Computed values

K2Li2US4 (C2/m) was studied in r²SCAN, where its magnitude of the U spin magnetic moment with spin-orbit coupling equals 1.77 Bohr magnetons and its net spin magnetic moment including spin–orbit interaction equals 1.87 μB per formula unit.